1. BaFeTeO<sub>6</sub> (C2): Boltzmann equation in r2SCAN (remark: without scattering by spins) ratio of maximum to minimum directional lattice thermal conductivity at 300 K from the Boltzmann transport equation with the r2SCAN functional 1.60, lattice contribution to the thermal conductivity along the least conducting axis at 300 K, calculated by solving the BTE with the r²SCAN functional 3.96 W/m-K, κ<sub>l</sub>,avg at T = 300 K (r²SCAN) 5.36 W/m-K
2. NaCl-type BaTe, temperature: 300, grain: 50, mass of: Te, mass: 209.0: Boltzmann equation in r2SCAN, with Te's mass set to 209 average lattice thermal conductivity at 300 K for a grain size of 50 nm (BTE, r2SCAN, atomic mass of one element modified) 3.35 W/m-K
3. Pb<sub>3</sub>S<sub>2</sub>I<sub>2</sub> (C2/m): optB86b-vdW ρ<sub>calc</sub> 6.50 g/cm3, energy relative to the most stable decomposition products 28 meV/atom
4. calcio-olivine (Ca<sub>2</sub>SiO<sub>4</sub>): r2SCAN+U ρ<sub>calc</sub> 2.98 g/cm3, energy relative to the most stable decomposition products -24 meV/atom; vs experiment: density 2.97 g/cm³ (γ, 298 K)
5. SrGa2Se2S2 (Fddd), (001) surface: r2SCAN+rVV10 surface energy γ 0.58 J m-2
6. NaCaMnO<sub>4</sub> (Pnma): r2SCAN+U largest site-resolved magnetic moment 1.55 μB, saturation magnetisation μ_0M_s 0.00 T, magnetic energy difference ΔE = E<sub>other</sub> − E<sub>FM</sub> (lowest-energy other order) -2 meV per magnetic atom
7. Ca2PdO4 (I4/mmm): r²SCAN rigidity modulus 72 GPa, modulus of elasticity in tension 185 GPa
8. tetragonal chalcocite (Cu<sub>2</sub>S): r²SCAN rigidity modulus 32 GPa, modulus of elasticity in tension 87 GPa
9. Cr<sub>3</sub>MoO<sub>6</sub> (R3): derived from displacements and Berry phases for the dielectric response (r2SCAN+U) mean wavenumber of the polar vibrational modes 503 1/cm
10. In3PTe3 (Pmn21): r2SCAN+rVV10 formation energy -0.38 eV per atom
11. Zr2Se3 (C2/m): r²SCAN formation energy -1.58 eV per atom
12. CsTbZnO<sub>3</sub> (Cmcm): HSE (remark: 4f levels left out) calculated lowest direct bandgap 4.61 eV
13. OsAl<sub>3</sub> (P4<sub>2</sub>/mnm): DD-r2SCANH with spin-orbit coupling E<sub>g</sub>^dir − E<sub>g</sub> (DD-r2SCANH) 0.56 eV
14. Dy<sub>2</sub>O<sub>2</sub>(SO<sub>4</sub>) (C2/c): r²SCAN rigidity modulus 55 GPa, modulus of elasticity in tension 146 GPa
15. Y<sub>3</sub>Ti<sub>4</sub>O<sub>12</sub> (Im-3m): r²SCAN volume per atom 11.9 Å³/atom
16. BaIn<sub>2</sub>Sb<sub>4</sub> (Pnma): r²SCAN largest eigenvalue of κ<sub>lat</sub> (r2SCAN, phonon BTE, T = 300 K) 1.33 W/m-K